Computed values

Within the RPA on formation and cohesion (on r2SCAN's orbitals), B2 FeCo is found to have a cohesive energy E_coh from ACFDT-RPA of 4.34 eV per atom.
Within the study of adsorption in HSE06+D4 (starting from r2SCAN's structures), the (11-22) surface plane of Hf5Si3 (space group P6_3/mcm) is found to have an energy of adsorption of CO from the D4-corrected HSE06 hybrid functional of -4.748 eV.